First-principles data

Cu₃P₂Se₈ (P3̄m1)
functional: r2SCAN+rVV10 shifted to the HSE06 gap
real part of the refractive index at 589 nm with the electric field perpendicular to c: 3.36
RI at 589 nm (along c): 3.63

K₂Na₂Sb₂F₁₀·3H₂O (Cmcm)
functional: r2SCAN shifted to the HSE06 gap
a-axis refractive index at 589 nm: 1.55
refractive index along the b axis at 589 nm: 1.54
RI at 589 nm (along c): 1.52

FrZnF₄ (I4/mcm)
functional: r2SCAN shifted to the HSE06 gap
real part of the refractive index at 589 nm with the electric field perpendicular to c: 3.79
RI at 589 nm (along c): 4.00

FrIF₆ (R3̄)
functional: r2SCAN shifted to the HSE06 gap
real part of the refractive index at 589 nm with the electric field perpendicular to c: 1.68
RI at 589 nm (along c): 1.69